Task: estimate the LAK result for Mg3CdO4 in Pm-3m (on the lattice of Mg3NiO4).
Answer: electron effective mass m* 0.34 m₀

Task: estimate the r²SCAN+rVV10 result for CdSnO2 in P4mm, No. 99 (lattice fixed to that of MgSnO2).
Answer: electron effective mass m* 0.33 m₀

Q: What does rev-vdW-DF2 give for SnSi2O6 in C222, No. 21 (at 4 GPa)?
A: The electron effective mass m* is 0.65 m₀.

Task: estimate the mBJ result for RbO4Cl in F-43m, No. 216 (+2.4% (001) biaxial strain, out-of-plane dimension fixed).
Answer: electron effective mass m* 1.12 m₀

Task: estimate the DFT (PBE) result for LuScTa2O8 in Cm, No. 8 (-2% [100] uniaxial strain).
Answer: electron effective mass m* 0.97 m₀

Q: What does DFT (PBE) give for AgCd2AlS4 in Pmn2_1, No. 31?
A: The electron effective mass m* is 0.18 m₀.

Q: What does r²SCAN+rVV10 give for ScHO2 in Cmc2_1, No. 36?
A: The electron effective mass m* is 1.67 m₀.

Task: estimate the DFT (PBEsol) result for CsYF4 in R-3m, No. 166.
Answer: electron effective mass m* 0.47 m₀

Q: What does PBE+D4 give for ordered Mg0.5Zn0.5Se in Cm, No. 8?
A: The electron effective mass m* is 0.14 m₀.

Task: estimate the r2SCAN meta-GGA result for RbKO in P4/nmm.
Answer: electron effective mass m* 0.45 m₀

Task: estimate the DFT (PBEsol) result for ordered Ga0.5Sc0.5N in P3m1, No. 156.
Answer: electron effective mass m* 0.42 m₀

Q: What does DFT (PBEsol) give for ordered Sn0.75Si0.25C in P-43m, No. 215?
A: The electron effective mass m* is 0.55 m₀.